Computed values

Ga2SbP (I-42d), temperature: 600, bands: hse06, carriers: electrons, doping: 19 by strained cells' stresses (r2SCAN+rVV10) → longitudinal modulus M passed to AMSET 131 GPa
α-GeTe (R3m), temperature: 600, bands: hse06, carriers: electrons, doping: 19 by strained cells' stresses (r2SCAN+rVV10) → longitudinal modulus M passed to AMSET 75 GPa
Ag3CuSi2Te6 (P1), temperature: 300, bands: hse06, carriers: holes, doping: 19 by strained cells' stresses (r2SCAN+rVV10) → longitudinal modulus M passed to AMSET 71 GPa
Ba$_4$As$_2$Se (I$\bar{4}$2d), temperature: 600, bands: hse06, carriers: holes, doping: 19 by strained cells' stresses (r2SCAN+rVV10) → longitudinal modulus M passed to AMSET 63 GPa
Pb$_4$SbP$_3$ (P$\bar{3}$), temperature: 600, bands: hse06, carriers: holes, doping: 19 by strained cells' stresses (r2SCAN+rVV10) → longitudinal modulus M passed to AMSET 42 GPa
AuAlTe$_2$ (Ibam), temperature: 600, bands: hse06, carriers: electrons, doping: 19 by strained cells' stresses (r2SCAN+rVV10) → longitudinal modulus M passed to AMSET 44 GPa
HgZnSnTe$_4$ (I$\bar{4}$), temperature: 600, bands: hse06, carriers: electrons, doping: 19 by strained cells' stresses (r2SCAN+rVV10) → longitudinal modulus M passed to AMSET 50 GPa
CdZnGe$_2$O$_6$ (R3), temperature: 300, bands: hse06, carriers: electrons, doping: 19 by strained cells' stresses (r2SCAN) → longitudinal modulus M passed to AMSET 350 GPa